DFT results

Q: What does GGA-PBEsol give for NbSiSb (P4/nmm)?
A: The density is 7.51 g/cm³, the energy above competing phases is -26 meV/atom and the states at Fermi level is 0.17 per eV per atom.